Computed values

Li3NbO4 in I-43m | r²SCAN | electronic permittivity by r2SCAN: 3.70
WSn3O6 in R3 | r²SCAN | electronic permittivity by r2SCAN: 6.23
CdHfO3 in R-3 | r²SCAN | electronic permittivity by r2SCAN: 4.29
Al2Ca4Si2O11 in R-3c | r²SCAN | electronic permittivity by r2SCAN: 3.23
Al3AgSb2Te2 in P-4m2 | r²SCAN | electronic permittivity by r2SCAN: 8.79
ordered CdGeAs0.5P1.5 in C2 | r²SCAN | electronic permittivity by r2SCAN: 11.42
scheelite-type VYO4 | r²SCAN | electronic permittivity by r2SCAN: 4.60
ordered Sb2Se1.5S1.5 in P2_1/m | r²SCAN | electronic permittivity by r2SCAN: 12.35
defect chalcopyrite Al2CdSe4 in I-4 | r²SCAN | electronic permittivity by r2SCAN: 5.52
RhAgK2Br6 in P-3m1 | r²SCAN | electronic permittivity by r2SCAN: 3.73
AgPO4 in C2/c | r²SCAN | electronic permittivity by r2SCAN: 5.42
ordered ZnTe0.8Se0.2 in Imm2 | r²SCAN | electronic permittivity by r2SCAN: 7.61